Simulation summary

Calculations on W2CrCN2 (Amm2, no. 38) (-1% [100] uniaxial strain) with PET-OMat-S (machine-learned potential) yield a volume per atom of 10 Å³/atom.